compound	case	theory	remark	result
combined attack of HF and H$_3$O⁺ on a Ga(NH$_2$)$_2$(NH$_3$)-NHGa(NH$_2$)$_2$(NH$_3$) cluster representing GaN with Ga–N bond rupture in aqueous medium	via initial addition of the incoming ligand to the metal, 1 M etchant as a preformed complex, 3 added explicit waters	PBE0-D3(BJ)/SMD//B3LYP-D4	this method missed its lab check; the metal has fewer neighbors than in many solids, so may react far more easily than its film; the metal may hold too few waters; ωB97M-V's barriers on metals are below measured ones; forms with a further bridge, which can be much lower, were left out	Gibbs energy barrier at 25 °C (largest rise from the reactants or any minimum reached first) 65.5 kJ/mol; log10 of the Eyring rate per bond in s⁻¹ (25 °C, 1 mol/L of preassociated etchant) 1.3
aqueous oxidation of the Si-Si bond of SiH(NH2)2-SiH3 (a cluster model of silicon-rich nitride) by peracetic acid	explicit solvation by 3 extra waters, 1 molar etchant, oxidation in more than one elementary step	ωB97M-V/C-PCM//B3LYP-D4	this method missed its lab check	Gibbs energy barrier at 25 °C (largest rise from the reactants or any minimum reached first) 42.0 kJ/mol; log10 of the Eyring rate per bond in s⁻¹ (25 °C, 1 mol/L of etchant) 5.4
aqueous reaction of water with the SiO$_2$ model cluster Si(OH)F$_2$-OSiH$_3$ that breaks the Si–O bond	alt. to lowest path found, associative mechanism, pure H₂O, 6 additional explicit H₂O	LC-ωPBE-D3(BJ)/SMD//B3LYP-D4	this method missed its lab check	Gibbs energy barrier at 25 °C (largest rise from the reactants or any minimum reached first) 38.2 kJ/mol
oxidation by aqueous H$_2$SO$_5$ of the Si–Si bond in silicon modeled as a SiH$_2$F–SiH$_3$ cluster	3 extra explicit water molecules, etchant 1 M with components pre-complexed, non-lowest alternative, concerted one-step oxidation	r2SCAN-D4/SMD//B3LYP-D4	this method missed its lab check	Gibbs energy barrier at 25 °C (largest rise from the reactants or any minimum reached first) 50.4 kJ/mol
Si–O bond cleavage in Si(OSiH$_3$)(OH)$_2$-OSiH$_3$ (a cluster model of SiO$_2$) by F⁻ in aqueous solution	2 additional explicit H₂O, etchant at 1 mol L⁻¹, associative reaction path	LC-ωPBE-D3(BJ)/SMD//B3LYP-D4	this method missed its lab check	Gibbs energy barrier at 25 °C (largest rise from the reactants or any minimum reached first) 61.5 kJ/mol; log10 of the Eyring rate per bond in s⁻¹ (25 °C, 1 mol/L of etchant) 2.0
Si-Si bond-breaking attack of HF$_2$⁻(aq) on the SiH(SiH$_3$)$_2$-SiH$_3$ cluster model of silicon	6 additional explicit H₂O, etchant at 1 mol L⁻¹, associative reaction path	ωB97M-V/C-PCM//B3LYP-D4	this method missed its lab check; rough, as its top isn't a saddle	Gibbs energy barrier at 25 °C (largest rise from the reactants or any minimum reached first) 127.5 kJ/mol; log10 of the Eyring rate per bond in s⁻¹ (25 °C, 1 mol/L of etchant) -9.5
Si–O bond cleavage in Si(OH)$_3$-OGe(OH)$_3$ (a cluster model of SiGe oxide) by H$_3$PO$_4$ and H$_3$O⁺ in aqueous solution	3 additional explicit water molecules, 1 M preassociated etchant, alternative associative pathway, not the lowest path found	r2SCAN-D4/SMD//B3LYP-D4	this method missed its lab check	Gibbs energy barrier at 25 °C (largest rise from the reactants or any minimum reached first) 54.0 kJ/mol
the aqueous cleavage of the Zr-O bond of Zr(OH)3-OZr(OH)3 (a cluster model of ZrO2) by F⁻	6 further explicit waters, etchant at 1 mol/L, an alternative to the lowest path found, a path on which the metal first binds the new group	ωB97M-V/SMD//B3LYP-D4	this method missed its lab check; the metal has fewer neighbors than in many solids, so may react far more easily than its film; the metal may hold too few waters; ωB97M-V's barriers on metals are below measured ones; forms with a further bridge, which can be much lower, were left out	Gibbs energy barrier at 25 °C (largest rise from the reactants or any minimum reached first) 61.2 kJ/mol
splitting of the germanium model compound Ge(GeH$_3$)$_2$(OH)-GeH$_3$ at the Ge-Ge bond by the NH$_2$O⁻ anion in water	plus 3 explicit H2O, etchant conc. 1 M, proceeding associatively on a path other than the lowest found	ωB97M-V/C-PCM//B3LYP-D4	this method missed its lab check; ωB97M-V's barriers for Ge and SiGe are far above those from measured etch rates	Gibbs energy barrier at 25 °C (largest rise from the reactants or any minimum reached first) 76.4 kJ/mol
the aqueous cleavage of the Si-Ge bond of SiH2(GeH3)-GeH3 (a cluster model of SiGe) by OH⁻	4 further explicit waters, etchant at 1 mol/L, associative path	r2SCAN-D4/SMD//B3LYP-D4	this method missed its lab check; ωB97M-V's barriers for Ge and SiGe are far above those from measured etch rates	Gibbs energy barrier at 25 °C (largest rise from the reactants or any minimum reached first) 52.9 kJ/mol; log10 of the Eyring rate per bond in s⁻¹ (25 °C, 1 mol/L of etchant) 3.5
the aqueous cleavage of the Si-N bond of Si(NH2)3-NH2 (a cluster model of silicon nitride) by HF	6 further explicit waters, etchant at 1 mol/L, an alternative to the lowest path found, associative path	PBE0-D3(BJ)/SMD//B3LYP-D4	this method missed its lab check; ωB97M-V's Si-N barriers are far below those from measured etch rates	Gibbs energy barrier at 25 °C (largest rise from the reactants or any minimum reached first) 34.6 kJ/mol
HF-mediated W–O bond scission in the WO$_3$ model cluster WO$_2$(OH)-OWO$_2$OH in water	1 M etchant, 3 more waters treated explicitly, bond from the metal to the incoming group forms first	ωB97M-V/C-PCM//B3LYP-D4	this method missed its lab check; the metal has fewer neighbors than in many solids, so may react far more easily than its film; the metal may hold too few waters; ωB97M-V's barriers on metals are below measured ones; forms with a further bridge, which can be much lower, were left out	Gibbs energy barrier at 25 °C (largest rise from the reactants or any minimum reached first) 73.4 kJ/mol; log10 of the Eyring rate per bond in s⁻¹ (25 °C, 1 mol/L of etchant) -0.1
Nb–N bond breaking by acid (H3O⁺) hydrolysis at an oxidized niobium nitride surface in water (cluster model: NbO(OH)2-NHNbO(OH)2)	with 3 extra water molecules treated explicitly, 1 mol L⁻¹ etchant, via hydrolysis	ωB97M-V/SMD//B3LYP-D4	this method missed its lab check; the metal has fewer neighbors than in many solids, so may react far more easily than its film; the metal may hold too few waters; ωB97M-V's barriers on metals are below measured ones; forms with a further bridge, which can be much lower, were left out	Gibbs energy barrier at 25 °C (largest rise from the reactants or any minimum reached first) 24.3 kJ/mol; log10 of the Eyring rate per bond in s⁻¹ (25 °C, 1 mol/L of etchant) 8.5
attack of F⁻(aq) that cleaves the Hf–O linkage in HfF$_3$–OSi(OH)$_3$ (a molecular model of hafnium silicate)	1 M etchant, 3 more waters treated explicitly, bond from the metal to the incoming group forms first	ωB97M-V/SMD//B3LYP-D4	this method missed its lab check; the metal has fewer neighbors than in many solids, so may react far more easily than its film; the metal may hold too few waters; ωB97M-V's barriers on metals are below measured ones; forms with a further bridge, which can be much lower, were left out	Gibbs energy barrier at 25 °C (largest rise from the reactants or any minimum reached first) 52.8 kJ/mol; log10 of the Eyring rate per bond in s⁻¹ (25 °C, 1 mol/L of etchant) 3.5
aqueous reaction of the HF$_2$⁻ ion with B(OH)$_2$-OSi(OH)$_3$ (a model cluster for borosilicate glass) that breaks the B–O bond	2 additional explicit H₂O, etchant at 1 mol L⁻¹, associative reaction path	LC-ωPBE-D3(BJ)/SMD//B3LYP-D4	this method missed its lab check	Gibbs energy barrier at 25 °C (largest rise from the reactants or any minimum reached first) 49.8 kJ/mol; log10 of the Eyring rate per bond in s⁻¹ (25 °C, 1 mol/L of etchant) 4.1
cleavage by F⁻ with NH$_4$⁺ of the Si–O bond of Si(NH$_2$)$_3$–OSiH$_3$, a silicon oxynitride cluster, in aqueous medium	3 more waters included explicitly, 1 mol dm⁻³ etchant with its components already associated, proceeds associatively	PBE0-D3(BJ)/SMD//B3LYP-D4	this method missed its lab check; probably overstates the barrier, as another protonated group would leave first	Gibbs energy barrier at 25 °C (largest rise from the reactants or any minimum reached first, even off the path) 69.0 kJ/mol; log10 of the Eyring rate per bond in s⁻¹ (25 °C, 1 mol/L of preassociated etchant) 0.7